DFT results

* intermetallic Sc2HfIr2 (#164): PET-MAD-S 1.6 (machine-learned potential) incompressibility 128 GPa
* calcium copper zinc phosphide Ca3Cu2Zn2P4 (#164): WC lowest zone-centre optic mode frequency (negative when imaginary) 74.05 cm-1
* SbS2 (#12), ε_biax = +1% in the (001) plane: rVV10 (remark: without LO-TO splitting) highest phonon wavenumber at q = 0 (without LO–TO splitting) 440 cm-1
* zirconium trisulfide (#11), +3% [010] uniaxial strain, lateral dimensions fixed: r2SCAN+D3(BJ) (remark: without LO-TO splitting) highest phonon wavenumber at q = 0 (without LO–TO splitting) 542 cm-1 [experiment: unstrained ZrS3 (P21/m): highest zone-centre phonon 530 cm⁻¹ (298 K, Ag mode, Raman)]
* Ti2Si2TeSe (#99): r2SCAN-L (remark: doubtful: it relaxed to a cell whose proportions differ from the given one's by over 8%) ΔEf -0.7 eV atom⁻¹
* L12 CuAu3, shear strain of +1.2% between the [110] and [001] directions: HSE06 (remark: without LO-TO splitting) highest phonon wavenumber at q = 0 (without LO–TO splitting) 156 cm-1
* Zn2STe (#156), ε_biax = +2.4% in the (11-20) plane: HSE06 theoretical Eg (direct) 0.881 eV, E(ε) − E(0) 9.409 meV per atom, mean biaxial stress (tension positive) 2.535 GPa
* CsCl-type ruthenium monosilicide, [111] axis strained uniaxially by -2.4%: PET-OMAD-S (machine-learned potential) (remark: without LO-TO splitting) highest phonon wavenumber at q = 0 (without LO–TO splitting) 301 cm-1